Calculated properties

Ti(OMe)4 adsorbed on fluorinated α-Al2O3(0001), with 15.3 bridging F per nm² (coverage 0.73 per nm², intact) was studied in r2SCAN+rVV10, where its adsorbate net charge from Bader analysis equals 0.04 e and its adsorption-induced vacuum level shift equals -0.51 eV.

Within r2SCAN + Landauer transport, the asymmetric 61.9° grain boundary (1 -5 5)/(-7 -1 1) (Σ17) in bcc W (remark: this method missed its lab check; a lower structure may exist) is found to have an area-specific resistance of 1.62 fΩ m², an average reflection probability R for electrons incident from the (1 -5 5) grain of 56.3 %, an average reflection probability R for electrons incident from the (-7 -1 1) grain of 59.4 % and a Landauer conductance per unit area of 0.3569 ×10¹⁵ S/m².

The reaction ZnEt2 → ZnEt* + Et* (dissociative adsorption) on bare Rh(111) (0.99 nm² cell) was studied in rev-vdW-DF2//r2SCAN+rVV10 (remark: not checked against measurements; its electronic state is in doubt; r2SCAN+rVV10's magnetism here may be an artefact), where its reaction energy from separated reactants to product equals -2.12 eV and its ΔE$_{rxn}$ from the separated reactants to the product, at the most favourable site found equals -2.27 eV.

Within r2SCAN with spin–orbit coupling, the Sr-Rh compound Sr$_2$Rh (Fm-3m) (r2SCAN structure) (remark: the lattice has imaginary phonons at 295 K in one or more functionals) is found to have a Fermi velocity averaged over the Fermi surface of 3.64 ×10⁵ m/s.